DFT results

We ran r²SCAN+rVV10 on BaTaO₃(310) in Pm3̄m, no. 221 and found that its surface energy per unit area is 1.5 J/m^2.
When MoRh2 in Pnma is calculated with DFT (r2SCAN), the density is 11.76 g/cm3, the E_hull (compound itself excluded from the hull) is -18 meV per atom, the crystal binding energy relative to isolated atoms is 5.76 eV per atom and the electronic DOS g(EF) is 0.62 per eV per atom.